RbUSbO6 [No. 74] by r2SCAN meta-GGA → occupation n_5s per Sb atom 0.7, DOS-weighted average of E − E_VBM over occupied Sb 5s states -8.01 eV, occupation n_5p per Sb atom 1.0, DOS-weighted average of E − E_VBM over occupied Sb 5p states -4.63 eV, occupation n_2p per O atom 4.8, DOS-weighted average of E − E_VBM over occupied O 2p states -2.26 eV
Tl4PbI6 [No. 55] by r2SCAN+rVV10 → occupation n_6s per Tl atom 1.9, DOS-weighted average of E − E_VBM over occupied Tl 6s states -4.08 eV, occupation n_6p per Tl atom 1.0, occupation n_6s per Pb atom 2.0, DOS-weighted average of E − E_VBM over occupied Pb 6s states -7.00 eV, occupation n_6p per Pb atom 1.6
LaCuSnSe3 [No. 11] by r2SCAN+rVV10 → occupation n_5d per La atom 1.9, occupation n_4f per La atom 0.2, DOS-weighted average of E − E_VBM over occupied La 4f states -1.76 eV, occupation n_3d per Cu atom 9.7, DOS-weighted average of E − E_VBM over occupied Cu 3d states -2.14 eV, occupation n_5s per Sn atom 1.9
Pd4PtAg5 [P-1] by r2SCAN meta-GGA → occupation n_4d per Pd atom 9.5, DOS-weighted average of E − EF over occupied Pd 4d states -2.06 eV, occupation n_5d per Pt atom 9.1, DOS-weighted average of E − EF over occupied Pt 5d states -2.45 eV, occupation n_4d per Ag atom 9.8, DOS-weighted average of E − EF over occupied Ag 4d states -4.34 eV
YRh2Sn [No. 139] by r2SCAN meta-GGA → occupation n_4d per Y atom 2.2, DOS-weighted average of E − EF over occupied Y 4d states -3.10 eV, occupation n_4d per Rh atom 8.4, DOS-weighted average of E − EF over occupied Rh 4d states -2.63 eV, occupation n_5s per Sn atom 1.3, DOS-weighted average of E − EF over occupied Sn 5s states -8.46 eV
Ti12Zn3Sn [No. 47] by r2SCAN meta-GGA → occupation n_3d per Ti atom 3.0, DOS-weighted average of E − EF over occupied Ti 3d states -1.22 eV, occupation n_3d per Zn atom 9.9, DOS-weighted average of E − EF over occupied Zn 3d states -7.13 eV, occupation n_5s per Sn atom 1.3, DOS-weighted average of E − EF over occupied Sn 5s states -8.51 eV
NaHoSe2 [No. 166] by r2SCAN+rVV10 → occupation n_5d per Ho atom 1.8, occupation n_4p per Se atom 4.9, DOS-weighted average of E − E_VBM over occupied Se 4p states -1.75 eV
BaPt2BiAs [No. 11] by r2SCAN meta-GGA → occupation n_5p per Ba atom 6.0, DOS-weighted average of E − EF over occupied Ba 5p states -13.66 eV, occupation n_5d per Pt atom 9.1, DOS-weighted average of E − EF over occupied Pt 5d states -3.25 eV, occupation n_6s per Bi atom 1.9, DOS-weighted average of E − EF over occupied Bi 6s states -11.12 eV
Cu2ZrTeSe2 [C2/m] by r2SCAN meta-GGA → occupation n_5p per Te atom 4.5, DOS-weighted average of E − E_VBM over occupied Te 5p states -2.88 eV, occupation n_4p per Se atom 4.7, DOS-weighted average of E − E_VBM over occupied Se 4p states -3.82 eV
MgCr3Am4O12 [No. 2] by r2SCAN+U → occupation n_3d per Cr atom 4.1, DOS-weighted average of E − EF over occupied Cr 3d states -3.09 eV, occupation n_6d per Am atom 1.2, DOS-weighted average of E − EF over occupied Am 6d states -4.57 eV, occupation n_5f per Am atom 6.2, DOS-weighted average of E − EF over occupied Am 5f states -1.00 eV
HgCd4Se5 [No. 156] by r2SCAN+rVV10 → occupation n_5d per Hg atom 10, DOS-weighted average of E − E_VBM over occupied Hg 5d states -6.43 eV, occupation n_4d per Cd atom 10, DOS-weighted average of E − E_VBM over occupied Cd 4d states -8.12 eV, occupation n_4p per Se atom 5.1, DOS-weighted average of E − E_VBM over occupied Se 4p states -2.25 eV
Bi2V3S6 [No. 193] by r2SCAN meta-GGA → occupation n_3p per S atom 4.5, DOS-weighted average of E − EF over occupied S 3p states -3.79 eV